{"formula": "ZrSi (zirconium monosilicide)", "sg": "Cmcm, orthorhombic", "case": "jump of one matrix zirconium atom into an adjacent vacant zirconium site, 3.38 Å jump with fractional vector -0.5, -0.21, -0.5", "xc": "r2SCAN + a wind-force scattering model", "remark": "this method missed its lab check; its sign is often wrong in transition metals", "electron-wind coefficient K, the wind's effective charge times the resistivity (negative if pushed along the electron flow) (current along the jump) [μΩ cm]": 172, "electron-wind coefficient K, the wind's effective charge times the resistivity (negative if pushed along the electron flow) (current along a) [μΩ cm]": 334, "electron-wind coefficient K, the wind's effective charge times the resistivity (negative if pushed along the electron flow) (current along b) [μΩ cm]": 104, "electron-wind coefficient K, the wind's effective charge times the resistivity (negative if pushed along the electron flow) (current along c) [μΩ cm]": 92}